formula  case  theory  remark  quadrupole coupling C_Q of ⁶⁷Zn [MHz]
amorphous InGaZnO$_4$  Zn atom (bonded to 4 O; 3.15 Å from the defect) at an O vacancy holding two H (charge 0; as two H on metals; the missing O was bonded to 3 In and 1 Zn; nearest metals In at 1.8 Å, Zn at 2.0 Å, In at 2.2 Å, In at 2.6 Å and Ga at 3.5 Å)  HSE06 on r2SCAN geometries  such values missed their lab check; a learned potential made the glass; includes a lasting rearrangement of the glass; the sign means little, as η is near 1  -15.8